DFT results

ωB97X-D3(BJ) run on gaseous Ru(EtCp)(CO)2⁻, singlet, anion of: dicarbonyl(ethylcyclopentadienyl)ruthenium finished: minimum center–ligand bond length r(Ru–C) = 1.833 Å, maximum Ru–C distance (central atom to ligand) = 2.300 Å, C–Ru–C valence angle = 88 °, smallest C-Ru-EtCp angle = 135 degrees, largest C-Ru-EtCp angle = 137 degrees
ωB97X-D3(BJ) run on gaseous RuCpEt(CO), name: carbonyl(cyclopentadienyl)(ethyl)ruthenium finished: minimum center–ligand bond length r(Ru–C) = 1.859 Å, maximum Ru–C distance (central atom to ligand) = 2.239 Å, C–Ru–C valence angle = 91 °, ∠(C–Ru–Cp)_min = 128 °, ∠(C–Ru–Cp)_max = 129 °
ωB97X-D3(BJ) run on gaseous Ru(CO)3(NH3)⁺, doublet, cation of: amminetricarbonylruthenium finished: minimum center–ligand bond length r(Ru–C) = 1.911 Å, maximum Ru–C distance (central atom to ligand) = 1.990 Å, interatomic distance d(Ru-N) = 2.194 Å, min ∠C-Ru-C = 89 °, largest C–Ru–C bond angle = 178 °, smallest carbon–ruthenium–nitrogen angle = 91 °
PBE0-D3(BJ) run on gaseous Ru(C6H6)(C4H6), C4H6: butadiene finished: shortest Ru-C bond length (center to ligand) = 2.122 Å, maximum centre–ligand Ru–C bond distance = 2.221 Å, q_IAO of the central Ru = 0.61 e, QTAIM charge on the central Ru = 0.64 e
ωB97X-D3(BJ) run on gaseous Ru(MeCp), name: (methylcyclopentadienyl)ruthenium finished: minimum center–ligand bond length r(Ru–C) = 2.090 Å, maximum Ru–C distance (central atom to ligand) = 2.168 Å
ωB97X-D3(BJ) run on gaseous Ru(cod)(CO)2, name: dicarbonyl(1,5-cyclooctadiene)ruthenium finished: minimum center–ligand bond length r(Ru–C) = 1.872 Å, maximum Ru–C distance (central atom to ligand) = 2.362 Å, C–Ru–C valence angle = 91 °, smallest C-Ru-cod angle = 122 degrees, largest C-Ru-cod angle = 135 degrees
ωB97X-D3(BJ) run on gaseous Ru(allyl)Cl(CO)2, name: (allyl)dicarbonylchlororuthenium finished: minimum center–ligand bond length r(Ru–C) = 1.867 Å, maximum Ru–C distance (central atom to ligand) = 2.345 Å, interatomic distance d(Ru-Cl) = 2.330 Å, C–Ru–C valence angle = 92 °, smallest carbon–ruthenium–chlorine angle = 90 °, ∠(C–Ru–Cl)_max = 164 °
ωB97X-D3(BJ) run on gaseous Ru(EtCp)(CO)⁻, triplet, anion of: carbonyl(ethylcyclopentadienyl)ruthenium finished: minimum center–ligand bond length r(Ru–C) = 1.816 Å, maximum Ru–C distance (central atom to ligand) = 2.330 Å, C-Ru-EtCp angle = 136 degrees